First-principles data

## orthorhombic GeNi$_{2}$SiSr$_{2}$ (space group Pmm2), Fe$_\text{Ni}$ (next to 2 Ge and 1 Si), 12.5% Fe substitution
DFT (PBEsol) results
density of states within about 0.4 eV of the Fermi level: 0.802 states/eV per atom
spin polarisation near the Fermi level: -0.07 %
net spin moment of the cell: 1.407 μB
largest spin moment on one atom: 1.832 μB

## hexagonal Al$_{3}$B$_{8}$Mg (space group P6/mmm), In$_\text{Mg}$, on 1 of 4 sublattice sites
optB86b-vdW results
remark: doubtful: the k-mesh, or the interpolation on it, may be too coarse
density of states within about 0.4 eV of the Fermi level: 0.119 states/eV per atom